[DD-PBE0] interstitial H in amorphous In-Ga oxide (In:Ga = 1:5), Fermi level at the conduction band minimum, against ½H2 (remark: a learned potential made the glass; the activation energy is too high, to judge by measurements): inter-sample standard deviation of the lowest formation energy plus the long-range migration barrier, charge state +1 = 0.12 eV
[HSE06 (relaxed in HSE06)] hydrogen interstitial (H_i) in amorphous In-Hf oxide with In:Hf = 5:1, Fermi level at the conduction band edge, relative to ½H2 (remark: a learned potential made the glass; the activation energy is too high, to judge by measurements on In-Ga-Zn oxides): inter-sample standard deviation of the lowest formation energy plus the long-range migration barrier, charge state +1 = 0.07 eV
[DFT-HSE06] interstitial H in amorphous In-Sn-Zn-O with an In:Sn:Zn atomic ratio of 1:1:1, Fermi level at the conduction band edge, relative to ½H2 (remark: a learned potential made the glass; the activation energy is too high, to judge by measurements on In-Ga-Zn oxides): inter-sample standard deviation of the lowest formation energy plus the long-range migration barrier, charge state +1 = 0.11 eV